r2SCAN+rVV10 predicts that Ag<sub>2</sub>AsSe<sub>3</sub> (P2<sub>1</sub>/c) has a modulus of rigidity (G) of 12 GPa and an elastic modulus (E) of 24 GPa.

HSE predicts that scheelite-type silver pertechnetate (I4<sub>1</sub>/a) has a calculated band gap of 2.75 eV.

r²SCAN predicts that the (101) surface of ZrMoSi (Pnma) has a work function of 3.66 eV.

TASK predicts that CdInAlSe<sub>4</sub> (I-4) has a calculated smallest vertical gap minus fundamental gap at the TASK level of 0.00 eV.

r²SCAN gives ZrMoN2 (P63/mmc) a ΔH<sub>f</sub> of -0.94 eV/atom.

isotropic Eliashberg theory in PBEsol predicts that Ti<sub>4</sub>CN<sub>3</sub> (R-3m) has a superconducting transition temperature from isotropic Eliashberg theory of 4.1 K.

r²SCAN gives a (20-21)-oriented surface of Hf<sub>6</sub>In<sub>2</sub>N (P-3m1) a γ<sub>surf</sub> of 1.76 J m-2.

r2SCAN+rVV10 predicts that a (211)-oriented surface of Sn<sub>3</sub>Te<sub>4</sub> (Pm-3m) (remark: perhaps lowered by a distortion) has a γ<sub>surf</sub> of 0.23 J m-2.

r2SCAN, Reuss's bound at 300 K predicts that Hf3Ni3Sb4 (I-43d) has a bulk modulus (Reuss bound) at room temperature calculated with r²SCAN of 128.9 GPa.

r²SCAN gives the (131) surface of Ta4NbB6 (Cmmm) a γ<sub>surf</sub> of 2.97 J m-2.

r2SCAN+rVV10 gives Au<sub>2</sub>SiTe<sub>2</sub>Se (Imm2) a magnetization M of 0.00 Bohr magnetons per atom.

r²SCAN predicts that CdZn<sub>3</sub>Se<sub>4</sub> (P-43m) has a conduction-band effective mass of 0.12 m_0.